When Sn8Au5Ag3 (space group C2/m) is calculated with DFT (r2SCAN), the avg. distance from Au to its 8 NNs is 2.857 Å and the avg. distance from Ag to its 8 NNs is 2.865 Å.
We ran DFT (r2SCAN) on Al3Cu2Ni2 (space group R3m) and found that its computed band gap is 0.00 eV.